Calculated properties

| Compound | System | Theory | Remark | Result |
|---|---|---|---|---|
| hydroxylated (101) face of α-cristobalite (SiO2) bearing 4.9 Q³ silanols per nm² | etch step (*O)2SiCl2 + HCl(g) → (*O)SiCl3 + *OH (HCl breaking the Si-O back bond; once the site has reacted with 1 HCl), in-plane cell area of 1.63 nm² | transition-state theory on HSE06-D3(BJ)//r2SCAN+rVV10 | r2SCAN+rVV10 missed its lab check on barriers | common logarithm of the rate in s⁻¹ per empty site for crossing the barrier from the gas at 1 Torr and 25 °C -22.2; common logarithm of the rate in s⁻¹ per empty site for crossing the barrier from the gas at 1 Torr and 250 °C -11.8; common logarithm of the rate in s⁻¹ per empty site for crossing the barrier from the gas at 1 Torr and 600 °C -6.3; log10 of the rate constant in s⁻¹ for reaction from the adsorbed state at 25 °C -18.8; log10 of the rate constant in s⁻¹ for reaction from the adsorbed state at 250 °C -5.6; log10 of the rate constant in s⁻¹ for reaction from the adsorbed state at 600 °C 1.4 |
| hydroxylated m-HfO2(-111) with 2.3 terminal and 2.3 bridging OH groups per nm² | reaction O-H* + InMe3 → O-InMe2* + CH4 (first ligand exchange), surface supercell of 1.31 nm² | transition-state theory on r2SCAN+rVV10 | this method missed its lab check on barriers | lg(r/s⁻¹) per free surface site, gas → TS, 1 Torr, 400 °C 4.5; log10 of the rate constant in s⁻¹ from the adsorbed state at 100 °C 5.2; log10 of the rate constant in s⁻¹ from the adsorbed state at 200 °C 6.9; log10 of the rate constant in s⁻¹ from the adsorbed state at 300 °C 8.0; log10 of the rate constant in s⁻¹ from the adsorbed state at 400 °C 8.8 |
| H-Ge(100) surface (2×1, 1 H on each dimer atom) | etch step (*Ge)2Ge(OH)2 + HF(g) → (*Ge)GeF(OH)2 + *GeH (HF breaking the Ge-Ge back bond; once the site has reacted with 1 H2O), in-plane cell area of 1.28 nm² | transition-state theory on RPBE//r2SCAN+rVV10 | r2SCAN+rVV10 missed its lab check on barriers | common logarithm of the rate in s⁻¹ per empty site for crossing the barrier from the gas at 1 Torr and 25 °C -22.7; common logarithm of the rate in s⁻¹ per empty site for crossing the barrier from the gas at 1 Torr and 250 °C -11.8; common logarithm of the rate in s⁻¹ per empty site for crossing the barrier from the gas at 1 Torr and 600 °C -5.9; log10 of the rate constant in s⁻¹ for reaction from the adsorbed state at 25 °C -14.8 |
| unpassivated InP(110) surface | etch step CH2F2(g) → CH2F (on 1 P) + F (on 1 In) (CH2F2 breaking its C-F bond), cell area 1.47 nm² | transition-state theory on HSE06-D3(BJ)//r2SCAN+rVV10 | not checked against measurements | log10 of the pseudo-first-order rate constant in s⁻¹ per free site, from the gas at 1 Torr and 25 °C -10.7; log10 of the pseudo-first-order rate constant in s⁻¹ per free site, from the gas at 1 Torr and 250 °C -5.4; log10 of the pseudo-first-order rate constant in s⁻¹ per free site, from the gas at 1 Torr and 600 °C -2.3; log10 of the rate constant (s⁻¹) from the adsorbed state at 25 °C -5.8; log10 of the rate constant (s⁻¹) from the adsorbed state at 250 °C 1.7; log10 of the rate constant (s⁻¹) from the adsorbed state at 600 °C 5.8 |
| Si(111), with one Cl on each top Si atom | etch step H(g) → H (on the site's own Si), with the surface's Si-Si (the named bond) parted (the first reaction of H• near the Si-Si back bond of (*Si)2SiCl2; once the site has reacted with 1 Cl2), 1.15 nm² cell | transition-state theory on HSE06-D3(BJ)//r2SCAN+rVV10 with a CCSD(T) cluster correction | this method missed its lab check on barriers; an adsorbed atom starts beneath the surface; another bond may react more easily; includes the strain of a crowded layer; semilocal DFT tends to lower or remove radicals' barriers | log10 of the pseudo-first-order rate constant in s⁻¹ per free site, from the gas at 1 Torr and 25 °C 1.4; log10 of the pseudo-first-order rate constant in s⁻¹ per free site, from the gas at 1 Torr and 250 °C 3.0; log10 of the pseudo-first-order rate constant in s⁻¹ per free site, from the gas at 1 Torr and 600 °C 4.0 |
| clean GaAs(111)A-2×2 | reaction Al(CH3)3(g) → Al(CH3)2* + CH3* (dissociative adsorption; Al(CH3)2 goes to the As atom and CH3 to the Ga atom) at two bonded surface atoms (bare Ga and bare As), 1.66 nm² cell | transition-state theory on ωB97M-V//r2SCAN+rVV10 | r2SCAN+rVV10 missed its lab check on barriers | lg(r/s⁻¹) per free surface site, gas → TS, 1 Torr, 400 °C 4.4; lg(r/s⁻¹) per free surface site, gas → TS, 1 Torr, 550 °C 3.5; lg(r/s⁻¹) per free surface site, gas → TS, 1 Torr, 700 °C 2.9; log10 of the rate constant in s⁻¹ from the adsorbed state at 400 °C 12.0; log10 of the rate constant in s⁻¹ from the adsorbed state at 550 °C 12.1; log10 of the rate constant in s⁻¹ from the adsorbed state at 700 °C 12.2 |
| m-ZrO2(-111) fluorinated to 18.0 F per nm² | ligand transfer F* + AlCl(CH3)2 → Cl* + AlF(CH3)2, which hands Cl to a top Zr atom (originally bonded to 5 F and 3 O; already with 2 Cl in place of as many F), cell area 1.33 nm² | transition-state theory on RPBE//r2SCAN+rVV10 | r2SCAN+rVV10 missed its lab check on barriers; the starting surface has a lower form; the surface is metastable, as it has a lower form | log10 of the pseudo-first-order rate constant in s⁻¹ per free site, from the gas at 1 Torr and 150 °C -12.9; log10 of the pseudo-first-order rate constant in s⁻¹ per free site, from the gas at 1 Torr and 250 °C -10.6; log10 of the pseudo-first-order rate constant in s⁻¹ per free site, from the gas at 1 Torr and 350 °C -9.0 |
| bare zinc-blende ZnS(110) | etch step NF3(g) → F (on 1 Zn) + NF2 (on 1 S) (NF3 breaking its N-F bond), 1.22 nm² cell | transition-state theory on ωB97M-V//r2SCAN+rVV10 | not checked against measurements | log10 of the pseudo-first-order rate constant in s⁻¹ per free site, from the gas at 1 Torr and 25 °C -10.7; log10 of the pseudo-first-order rate constant in s⁻¹ per free site, from the gas at 1 Torr and 250 °C -5.3; log10 of the pseudo-first-order rate constant in s⁻¹ per free site, from the gas at 1 Torr and 600 °C -2.3; log10 of the rate constant (s⁻¹) from the adsorbed state at 25 °C -4.0; log10 of the rate constant (s⁻¹) from the adsorbed state at 250 °C 2.8; log10 of the rate constant (s⁻¹) from the adsorbed state at 600 °C 6.5 |
| H-covered AlN(000-1) | reaction CH3(g) + H* → CH4(g) (abstraction by a radical) at a surface N atom, H on three top atoms in four, 1.00 nm² cell | transition-state theory on r2SCAN+rVV10 | this method missed its lab check on barriers | log_10 r for barrier crossing from the gas phase (r in s⁻¹ per unoccupied site, p = 1 Torr, T = 1100 °C) 3.4; log_10 r for barrier crossing from the gas phase (r in s⁻¹ per unoccupied site, p = 1 Torr, T = 1350 °C) 3.7; log_10 r for barrier crossing from the gas phase (r in s⁻¹ per unoccupied site, p = 1 Torr, T = 1600 °C) 3.9 |
| Si0.5Ge0.5(100)-(2×1), with one H on each dimer atom | etch step (*Ge)(*Si)(*SiH)GeF + HF(g) → (*Ge)(*SiH)GeF2 + *SiH (HF breaking the Ge-Si back bond), at the Ge that starts bonded to F at 1.77, Si at 2.40, Si at 2.46 and Ge at 2.44 Å, whose 2.40 Å bond breaks, 1.22 nm² cell | transition-state theory on HSE06-D3(BJ)//r2SCAN+rVV10 with a ωB97M-V cluster correction | r2SCAN+rVV10 missed its lab check on barriers; one random arrangement of the alloy | common logarithm of the rate in s⁻¹ per empty site for crossing the barrier from the gas at 1 Torr and 25 °C -22.4; common logarithm of the rate in s⁻¹ per empty site for crossing the barrier from the gas at 1 Torr and 250 °C -11.5; common logarithm of the rate in s⁻¹ per empty site for crossing the barrier from the gas at 1 Torr and 600 °C -5.6; log10 of the rate constant in s⁻¹ for reaction from the adsorbed state at 25 °C -20.8; log10 of the rate constant in s⁻¹ for reaction from the adsorbed state at 250 °C -6.6; log10 of the rate constant in s⁻¹ for reaction from the adsorbed state at 600 °C 1.1 |
| GaSb(110) (clean surface) | etch step CH3Cl(g) → CH3 (on 1 Sb) + Cl (on 1 Ga) (CH3Cl breaking its C-Cl bond), in-plane cell area of 1.58 nm² | transition-state theory on r2SCAN+rVV10 | not checked against measurements | common logarithm of the rate in s⁻¹ per empty site for crossing the barrier from the gas at 1 Torr and 25 °C 1.2; common logarithm of the rate in s⁻¹ per empty site for crossing the barrier from the gas at 1 Torr and 250 °C 1.5; common logarithm of the rate in s⁻¹ per empty site for crossing the barrier from the gas at 1 Torr and 600 °C 2.0; log10 of the rate constant in s⁻¹ for reaction from the adsorbed state at 25 °C 3.7; log10 of the rate constant in s⁻¹ for reaction from the adsorbed state at 250 °C 7.1; log10 of the rate constant in s⁻¹ for reaction from the adsorbed state at 600 °C 8.9 |
| fivefold-coordinated site on ScF3(100) | ligand transfer F* + SOCl2 → Cl* + SOFCl, which hands Cl to a top Sc atom (originally bonded to 5 F), cell area 1.62 nm² | transition-state theory on r2SCAN+rVV10 | this method missed its lab check on barriers; a lower path may exist; the products lie above the transition state | log10 of the pseudo-first-order rate constant in s⁻¹ per free site, from the gas at 1 Torr and 250 °C 2.9; log10 of the pseudo-first-order rate constant in s⁻¹ per free site, from the gas at 1 Torr and 350 °C 2.5; log10 of the rate constant (s⁻¹) from the adsorbed state at 150 °C 2.6; log10 of the rate constant (s⁻¹) from the adsorbed state at 250 °C 4.5; log10 of the rate constant (s⁻¹) from the adsorbed state at 350 °C 5.7 |